First-principles data

Q: What does r2SCAN give for a (11-24)-oriented CoNiGe surface (space group P6$_3$/mmc, No. 194)?
A: The surface energy is 1.62 J/m².

Task: estimate the r2SCAN result for a (100)-oriented Mn$_3$O$_2$Se surface (space group C2/c, No. 15).
Answer: surface energy 0.35 J/m²

Task: estimate the r2SCAN result for a (114)-oriented TiW$_4$SiB$_2$ surface (space group I4/mcm, No. 140).
Answer: surface energy 3.29 J/m²

Task: estimate the r2SCAN+rVV10 result for a (110)-oriented NO$_2$ surface (space group P-1, No. 2).
Answer: surface energy 0.20 J/m²

Q: What does r2SCAN+rVV10 give for the (0001) surface of MoP2S2 (space group P-3m1)?
A: The surface energy is 0.15 J/m².

Task: estimate the r2SCAN result for a (001)-oriented CaSnO$_3$ surface (space group Pnma, No. 62).
Answer: surface energy 1.44 J/m²

Q: What does r2SCAN+rVV10 give for the (401) surface of As2TeS2 (space group Cmc21)?
A: The surface energy is 0.33 J/m².

Q: What does r2SCAN give for a (011)-oriented Tc$_2$MnB surface (space group Cmcm, No. 63)?
A: The surface energy is 3.07 J/m².

Task: estimate the r2SCAN result for a (110)-oriented L21 Fe$_2$TiSi surface (no spin).
Answer: surface energy 3.03 J/m²

Q: What does r2SCAN give for a (0001)-oriented BaIn$_2$Ge$_6$As$_2$ surface (space group P6$_3$/mmc, No. 194)?
A: The surface energy is 0.85 J/m².

Q: What does r2SCAN give for a (001)-oriented Zr$_2$Ir$_3$Pt$_3$ surface (space group Pmmm, No. 47)?
A: The surface energy is 2.59 J/m².

Q: What does r2SCAN give for a (010)-oriented LaMn$_2$SiC surface (space group Cmcm, No. 63)?
A: The surface energy is 1.52 J/m².